Simulation summary

gaseous MoMe3⁻, quintet, anion of: trimethylmolybdenum; ωB97X-D3(BJ) (remark: a ground state's spin is unsure); distance from the Mo centre to the nearest ligand C atom: 2.199 angstrom; longest Mo–C distance from the central atom to a ligand: 2.283 angstrom; θ_min(C–Mo–C): 87 °; θ_max(C–Mo–C): 140 °
gaseous ZrOF2, name: difluorooxozirconium; ωB97X-D3(BJ); zero point energy (ZPE): 0.171 eV
SiMe3(NHSiMe3) adsorbed on bare α-Al2O3(0001), coverage 0.73 per nm², intact; r2SCAN+rVV10; q_ads (Bader, net): 0.01 e; vacuum level shift ΔE_vac due to adsorption: -0.77 eV
polar orthorhombic ZrO2 (space group 29) with cation-site Sr at 3.12% and compensating O vacancies on 1.56% of the O sublattice, clamped to the polar phase's (001) plane at +1% biaxial strain, in its own lowest orientation, one quasi-random Zr31SrO63 cell; DFT (PBEsol) (remark: not checked against measurements); smallest pseudocubic lattice constant: 5.032 angstrom; intermediate pseudo-cubic cell parameter: 5.106 angstrom; longest pseudocubic lattice parameter: 5.319 angstrom